Formula & Case & Theory & Remark & Result \\
\hline
isolated slab of 6 cation layers cleaved from bulk brookite TiO2 parallel to (001) & ε∥ = -2% (biaxial), both faces clean, (hkl) in the 9.2 × 5.4 × 5.1 Å setting & one-shot HSE06 on r2SCAN+rVV10 orbitals and geometries & not checked against measurements & surface energy (mean of both faces, relative to the equally strained crystal) 1.06 J/m² \\
a-InGaZnO4 at a low density of 5.53 g/cm³ & O atom (bonded to 1 In and 3 Zn; 3.60 Å from the defect) at an O vacancy (charge 0; the missing O was bonded to 1 In, 1 Ga and 2 Zn; nearest metals In at 1.9 Å, Zn at 2.0 Å, Zn at 2.2 Å, Ga at 2.3 Å and Zn at 3.6 Å) & DFT-r2SCAN & not checked against measurements; a learned potential made the glass; with the core hole its sign may differ & initial-state O 1s binding-energy shift (relative to its element's mean in the defect-free film) 0.35 eV; initial-state O 1s binding-energy shift (relative to the same atom without the defect) -0.01 eV \\
ring fragment cyclo[C(C(C)(CH2))CH(O)CHC(C)CHCH] adsorbed on the Ru(0001) facet & - & rev-vdW-DF2 & - & net Bader charge on the adsorbate -1.78 e; work function change on adsorption (one adsorbate per 1.59 nm²) -0.52 eV; highest harmonic wavenumber of the adsorbate 3083 cm-1 \\
Al(hfac)I2 adsorbed on Al-terminated θ-CuAl2(001) & hfac: hexafluoroacetylacetonate & optB88-vdW//rev-vdW-DF2 & the same calculation in rev-vdW-DF2 missed its lab check on binding energies; an adsorbate has partly split; some starts fell apart, so it may be short-lived & harmonic free energy of adsorption at 10 Pa (200 °C) -1.76 eV; harmonic free energy of adsorption at 10 Pa (300 °C) -1.45 eV; harmonic free energy of adsorption at 10 Pa (400 °C) -1.15 eV \\